Computed values

the gas-phase dissociative electron attachment e⁻ + ZrCp(NMe2)3 → Zr(NMe2)3 + Cp⁻ | ωB97M-V//ωB97X-D3(BJ) (remark: not checked against measurements) | thermodynamic energy threshold E_thr at 0 K 2.41 eV